bare monoclinic ZrO2(-111), surface O atom (bonded to 2 Zr, and to O of the adsorbate; 0.1 Å above the adsorbate-free surface's top heavy atom) beside intact adsorbed O3, coverage 0.75 per nm² | r2SCAN+rVV10 | length of the shortest oxygen–zirconium bond 2.21 Å | length of the longest oxygen–zirconium bond 2.22 Å | length of the O–O bond to the adsorbate 1.46 Å